Compound & Case & Method & Remark & Result \\
\hline
Al(C2H5)Cp adsorbed on Al/Ir-terminated IrAl(110) & - & rev-vdW-DF2 & this method missed its lab check & formation energy E$_{f}$ with respect to solid aluminum and gaseous CH$_{4}$ and H$_{2}$ 3.98 eV \\
gas-phase dissociative electron attachment e⁻ + InF3(NCMe) → InF2(NCMe)⁻ (as loosely held pieces) + F & NCMe: acetonitrile & PBE0-D3(BJ)//ωB97X-D3(BJ) & not checked against measurements & minimum energy thermochemically required for the reaction at 0 K 1.51 eV \\